Simulation summary

compound  symmetry  case  theory  remark  result
sodium tetrachloroindate (NaInCl4)  No. 166  -  PBEsol+D3(BJ)  -  computed band gap 1.9 eV
silicon(IV) oxide (SiO2)  No. 9  -4.5% uniaxial strain along [100]  DFT (r2SCAN)  doubtful  hole mass (harmonic mean over directions) 2.080 m_e
Pd2GeAl  C222  -  DFT (LDA)  doubtful: it includes the strain energy of another functional's geometry  energy of formation -0.4 eV per atom
Fe2GeS2Se  No. 7  -1.6% uniaxial strain along [001]  GLLB-SC  doubtful  mean electron mass 1.02 electron masses